| crystal | space group | system | theory | remark | result |
|---|---|---|---|---|---|
| hydrogen diffusion along the CSL heterointerface of Cu(111) and Al-terminated α-phase Al2O3(0001) | - | surface cell ratio 13:4, misorientation 13.9°, ε1 = -4.2% and ε2 = -4.2% in Al2O3 | r2SCAN meta-GGA | this method missed its lab check; an idealized interface; the cell's two interfaces act on each other across the thin layer | E(substitutional H) − E(most stable H state there) 0.00 eV; interstitial H energy relative to the most stable H site there 0.10 eV |
| BN | F-43m, No. 216 | carbon–vacancy defect pair (C_B–V_B), charge 0, spin 1, about Cs symmetry, nucleus: B with 4 N at 1.51 to 1.58 Å, 1.51 Å from the atom with the most spin | DD-PBE0 on HSE06 geometries | - | isotropic ¹¹B hyperfine coupling constant -8.34 MHz; dipolar hyperfine coupling T of ¹¹B (A∥ = a_iso + 2T) 1.15 MHz; nuclear quadrupole coupling constant of ¹¹B -0.52 MHz; N↑ − N↓ in the atom's Voronoi cell -0.007 electrons |
| an O vacancy with added N near the interface of amorphous SiO2 on β-Ga2O3(-201) | - | 1.0 Å into the β-Ga2O3 from interface 1 | HSE06 hybrid DFT | one site in one model; shallow levels aren't counted; the passivant doesn't stay bonded at the defect; includes a wider rearrangement of the stack; probably a metastable form; a more oxidized form may be more stable; its depth differs with its charge | most stable charge state q with Fermi level at the conduction-band minimum of β-Ga2O3 -1 e |
| hydroxylated α-cristobalite SiO2(101) (single silanols, 4.9 OH/nm²) | - | band of the Si-O stretch of O bonded to Hf and Si (one mode per cell) at the reacting site before the step O-Hf(C5H5)(NMe2)(OH)* + H2O → O-Hf(C5H5)(OH)2* + HNMe2 (earlier: HfCp(NMe2)3 binds at O-H and loses NMe2 as HNMe2, then H2O replaces the grafted group's NMe2 with OH, releasing HNMe2), simulation cell of 1.6 nm² | GGA-PBEsol | - | average length of the stretching bonds 1.609 Å |
| cleavage of the Si–O bond in the Sn silicate model cluster SiF3-OSn(OH)3 by aqueous HF2⁻ | - | 3 added explicit waters, c(etchant) = 1 mol/L, along the associative path | LC-ωPBE-D3(BJ)/SMD//B3LYP-D4 | this method missed its lab check; another path, with a much lower barrier, may be taken instead; the metal has fewer neighbors than in many solids, so may react far more easily than its film; the metal may hold too few waters; forms with a further bridge, which can be much lower, were left out | activation free energy at 25 °C (largest rise from the reactants or any earlier minimum) 30.7 kJ mol⁻¹; log10 of the pseudo-first-order Eyring rate constant per bond in s⁻¹ at 25 °C and 1 mol/L etchant 7.4 |
| vacancy-compensated Ce-doped rocksalt Zn0.67Mg0.33O (Ce on 2.08% and vacancies on 2.08% of all cation sites) | - | unstressed, disorder represented by a single Zn30Mg16CeO48 quasirandom cell | r2SCAN+rVV10 | this method missed its lab check | ΔE relative to wurtzite -4.0 meV per formula unit |
| bare Mo(110) substrate | - | ordered monolayer of the carboxylic acid C7H5F9O2 (R-COOH → RCOO* + ½ H2, R = 1H,1H,2H,2H-perfluorohexyl), packing density 3.58 molecules/nm², 1 per supercell | rev-vdW-DF2 | this kind of calculation missed its lab check; such changes were mostly too negative; a carboxylate has bent over, and binds through its carbon too | coating-induced work function change 0.80 eV |
| a shorted capacitor of polar (Pca21) Hf0.5Zr0.5O2 (001) between Si-ended CoSi2(001) electrodes | - | 8 cation planes thick, ordered alloy, fluorite-type CoSi2 strained to fit the film, abrupt single-domain model, polarization counted from cubic fluorite, with 1/2 N added for each outermost cation at its top interface, polarized away from the top interface, at the interface that the polarization points away from | r2SCAN+rVV10 | not checked against measurements; the electrode is strained by up to 5.1% | interfacial O–Si contact density (O in the film, Si in the electrode) 7.6 per nm²; smallest interatomic separation between film-side O and electrode-side Si 1.68 Å; mean interfacial bond length between film O and electrode Si 1.69 Å; interfacial N–Si contact density (N in the film, Si in the electrode) 11.4 per nm²; smallest interatomic separation between film-side N and electrode-side Si 1.81 Å; mean interfacial bond length between film N and electrode Si 1.86 Å |
| N_O point defect close to the interface of amorphous HfO2 on amorphous InGa3Zn2O8 | - | distance to interface 1 = 1.5 Å, in a-InGa3Zn2O8, nearest neighbors 2 × Ga, 1 × Hf | HSE06 hybrid DFT | one site in one model; shallow levels aren't counted; a nearby site is lower; a lower state of another sort isn't counted; includes a wider rearrangement of the stack; a more oxidized form may be more stable; its depth differs with its charge | q(E_F = E_VBM), a-InGa3Zn2O8 5 e; defect charge state with the Fermi level at the conduction band edge of amorphous InGa3Zn2O8 -1 e |
| hafnium-doped α-Ga2O3 (R-3c), 6.25% Ga-site substitution, 2.6×10²¹ cm⁻³ | - | neutral dopants in a periodic supercell, undoped r2SCAN lattice parameters, without SOC | TASK on r2SCAN geometries | not checked against measurements | doped-to-undoped band velocity ratio at the Fermi surface, corrected for supercell band folding 0.91; spectral weight of the band crossing E_F after unfolding 87 %; Hf character of the band at the Fermi surface 6.3 %; percentage contribution of the replaced atom to the undoped band at the Fermi level 3.3 % |
| amorphous In-Ga-Zn-O (In:Ga:Zn = 5:1:3) | - | In atom (neighbours O at 2.12, 2.18, 2.19, 2.22, 2.29 and 2.54 Å; nearest metal Zn at 3.01 Å; 6.35 Å from the defect) at an O vacancy holding one H (charge 0; as H on metal; the missing O was bonded to 1 Ga and 2 Zn; nearest metals Zn at 1.6 Å, Zn at 2.0 Å, Ga at 2.3 Å, In at 3.1 Å and Ga at 3.4 Å) | HSE06 on r2SCAN geometries | a learned potential made the glass; it may ionize in a larger cell; this form is never the stable one in HSE06 | spin-up minus spin-down s-electron count in the atomic PAW sphere 0.003 electrons; n_p↑ − n_p↓ within the atomic PAW sphere 0.001 electrons; d spin density integrated over the atom's PAW sphere 0.000 electrons |
| the reactant complex of the gas-phase protolysis WBr5 + N2H4 → W(NH2NH)Br4 + HBr | - | doublet | ωB97X-D3(BJ) | - | length of the W–Br bond that is cleaved in the reaction 2.46 Å; Mayer bond order of the W–Br bond broken in the reaction 1.06; length of the H–N bond that is cleaved in the reaction 1.02 Å; Mayer bond order of the H–N bond broken in the reaction 0.98; r_W–N (bond formed during the reaction) 2.31 Å; tungsten-nitrogen bond order from Mayer analysis for the bond that the reaction forms 0.57 |
| an extra S atom in amorphous MoN | - | in one cell, at the highest saddle of the easiest endless path, with nearby atoms N 1.91, Mo 2.31, Mo 2.33, Mo 2.33, Mo 2.61, Mo 2.90 Å away, without zero-point energy | r2SCAN meta-GGA | not checked against measurements; a most stable site has a host atom moved to another place, and a lower one may have been missed; for H in metallic glasses such barriers are mostly above the measured ones; a learned potential made the glass | activation energy for diffusion Q_d 3.90 eV |
| amorphous In-Ga-Zn-O (In:Ga:Zn = 1:2:1) | - | Ga atom (with a share of the trapped electrons; neighbours O at 1.84, 1.91 and 2.02 Å; nearest metal Ga at 2.43 Å; 2.09 Å from the defect) at an O vacancy holding one H (charge -1; as H on metal; the missing O was bonded to 2 Ga and 1 Zn; nearest metals Ga at 1.4 Å, Ga at 2.1 Å, Zn at 2.6 Å, Ga at 2.9 Å and Ga at 3.1 Å) | r2SCAN meta-GGA | a learned potential made the glass; it may ionize in a larger cell; metals trap two of the electrons, and in HSE06 such forms are almost never as stable as charge +1 | change in atomic-sphere s occupancy Δn_s (same atom, with the defect minus without) 0.13 |
| an O vacancy near the interface of orthorhombic HfO2(100) on amorphous SiO2 | - | 5.0 Å into the amorphous SiO2 from interface 1, total charge 0, reaction: Si-Si + H2 → Si-H + H-Si | r2SCAN meta-GGA | one path at one site in one model; may include a change elsewhere in the stack; only H's modes are counted; not checked against measurements | ΔZPE of the forward barrier for H 0.067 eV; zero-point energy of the transition state minus that of the reactant state, with deuterium 0.047 eV; ΔZPE of the reverse barrier with hydrogen -0.102 eV; ZPVE correction to the reverse reaction barrier with D -0.072 eV; ZPE correction to the reaction energy (H) 0.168 eV; ZPE correction to ΔE_rxn with D in place of H 0.119 eV |
| amorphous indium-zinc oxide (1:3 In:Zn) | - | O atom (bonded to 3 In and 2 Zn; 3.06 Å from the defect) at an O vacancy holding one H (charge -1; as H on metal; the missing O was bonded to 1 In and 3 Zn; nearest metals Zn at 1.9 Å, Zn at 2.1 Å, Zn at 2.1 Å, In at 2.2 Å and Zn at 3.1 Å) | r2SCAN meta-GGA | not checked against measurements; a learned potential made the glass; it may ionize in a larger cell; metals trap two of the electrons, and in HSE06 such forms are almost never as stable as charge +1; without the cell's charged background, about 0.2 eV higher per unit of positive charge; with the core hole its sign may differ | initial-state oxygen 1s core-electron binding energy minus its mean value in the film without defects 0.17 eV; ΔE_B(O 1s, initial state) with respect to the same site in the defect-free cell 0.02 eV |
| a Ga vacancy near the interface of pseudomorphic Al0.5Ga0.5N on GaN(0001) | - | 1.6 Å into the GaN from interface 2, the N face, (000-1), of GaN against Al0.5Ga0.5N, at a site bonded to 4 N | HSE06 hybrid DFT | one site in one model; the defect moves or rebonds away from this site; not converged with the cell's size; this method missed its lab check | U_eff = E(q+1) + E(q−1) − 2E(q) at q = +3 0.99 eV |
| gas-phase dissociative ionization e⁻ + Te(NHMe)(NEtMe) → Te(NHMe) + NEtMe⁺ (rearranged) + 2 e⁻ | - | - | r2SCAN-D4//ωB97X-D3(BJ) | not checked against measurements | thermochemical threshold E_th(0 K) 6.89 eV |
| bixbyite In2O3 | - | zirconium–oxygen defect pair (Zr_In–O_i), charge -1, C1 symmetry, local vibrational mode: the 5th highest of 5, mostly of atoms other than the defect's O | r2SCAN meta-GGA | may lie within the host's longitudinal optical band | modal KE fraction (O neighbor, 2.58 Å from defect O) 0.18; modal KE fraction (O neighbor, 2.64 Å from defect O) 0.13; modal KE fraction (O neighbor, 2.66 Å from defect O) 0.06; mode kinetic energy fraction on the defect O 0.03 |
| free-standing (100) slab of antipolar orthorhombic (Pbca) Hf0.5Zr0.5O2 with 6 cation layers | - | indices in the a, b, c = 10.0, 5.2, 5.1 Å setting, Hf/Zr alternating plane by plane, after adsorption of 2 HCl per side per 27 Å² cell | r2SCAN on r2SCAN+rVV10 geometries | not checked against measurements; the bare film is only metastable | adsorption energy per HCl relative to the bare film (negative if favorable) -1.825 eV |
| the transition state of the gas-phase abstraction Cu(Me-amd) + OH → Cu(CH3NC(CH2)NCH3) + H2O | - | doublet path; Me-amd: N,N'-dimethylacetamidinate | ωB97X-D3(BJ) | - | bond-breaking C···H distance 1.54 Å; Mayer bond order of the scissile carbon–hydrogen bond 0.46; incipient O–H bond distance 1.19 Å; Mayer's bond order for the nascent oxygen-hydrogen bond 0.52 |
| Cl-for-OH exchanged Si(111) (2.6 per nm²) starting from one OH on every top Si | - | removal of one surface atom as SiCl2(g), cell area 1.15 nm² | rev-vdW-DF2//r2SCAN+rVV10 | not checked against measurements; an upper bound | lowest removal energy found among the sites, with any ligands supplied by the surface 4.93 eV |
| O_i in a-Ga-Zn-O (Ga:Zn = 1:5) | - | site where it relaxes to a peroxide ion at charge 0, O bonded to Zn (2.02, 2.03, 2.10 Å) and its partner O to Zn (1.96, 2.16 Å), E_F at the conduction band bottom, against ½O2 | HSE06 (relaxed in HSE06) | a learned potential made the glass; not checked against measurements, and a related check on crystals missed; one site in one model; includes a lasting rearrangement of the glass | defect formation energy, q = -1 -0.03 eV |
| bare Pt(111) | - | ordered monolayer of the phosphonic acid C18H39O3P (R-PO(OH)2 → RPO3H* + ½ H2, R = octadecyl), 5 molecules per nm², 1 per cell | rev-vdW-DF2 | not checked against measurements; includes a rearrangement of the surface | ΔE_rxn per molecule (vs uncoated surface + gas, negative if favourable) -2.18 eV; area-normalised energy of reaction between the uncoated substrate and the vapour (negative when exothermic) -10.9 eV/nm² |